Simulation summary

[r2SCAN meta-GGA] YHfRu2 [Fm-3m]: optical reflectivity R at 450 nm = 38 %, optical reflectivity R at 550 nm = 47 %, optical reflectivity R at 633 nm = 50 %, optical reflectivity R at 650 nm = 51 %
[r2SCAN+U] Mg5NiO6 [C2/m]: C11 = 356 GPa, C12 = 88.1 GPa, C13 = 77.3 GPa, C22 = 356 GPa, C23 = 77.2 GPa, C33 = 367 GPa
[r2SCAN+rVV10] C11H11NO6 [P-1]: energy above the convex hull = 160 meV/atom, crystal binding energy relative to isolated atoms = 5.07 eV atom⁻¹, crystal density = 1.62 g cm⁻³
[r2SCAN+rVV10] Cs4HSeBr [I4mm]: average electron effective mass = 0.43 m0
[r2SCAN+rVV10] PdPt3Te8 [C2/m]: mean Bader basin volume V_Bader of Pd = 18.5 Å³, mean Bader basin volume V_Bader of Pt = 21.0 Å³, mean Bader basin volume V_Bader of Te = 27.0 Å³
[r2SCAN shifted to the HSE06 gap] Ga5O7(OH) [P63mc]: refractive index extrapolated to infinite wavelength = 1.86, ion-clamped dielectric constant = 3.48, optical constant n at 589 nm = 1.89, optical birefringence (λ → ∞) = 0.033, optical birefringence at 589 nm = 0.035, Abbe number (νd) = 49
[r2SCAN+U] ordered Na0.8Li0.2NiO2 [C2/m]: electron DOS effective mass = 4.4 m0, effective DOS Nc (T = 300 K) = 2.3e+20 cm^-3, gap to the next-higher conduction band in the same spin channel = 0.12 eV, mh = 3.1 m0, hole DOS mass mdh = 3.8 m0, effective density of states in the valence band at room temperature = 1.9e+20 cm^-3
[r2SCAN meta-GGA] ordered Mg0.5Hg0.25Cd0.25S [I-42m]: average electron effective mass = 0.23 m0
[r2SCAN meta-GGA] Sc(TeO3)F [Pnna]: crystal density = 4.48 g cm⁻³
[r2SCAN meta-GGA] KAg3S2 [Fd-3m]: band-gap shift per unit pressure = 26.8 meV/GPa, calculated band gap volume deformation potential = -0.65 eV, calculated aV (lowest direct gap) = -0.65 eV, bulk modulus = 24.1 GPa
[r2SCAN+rVV10] C14H21N3OS [P-1]: V/N = 9.0 Å³/atom
[r2SCAN meta-GGA] NaAl11O17 [R3m]: effective mass of conduction electrons within the a–b plane = 0.47 m0, me*[001] = 0.45 m0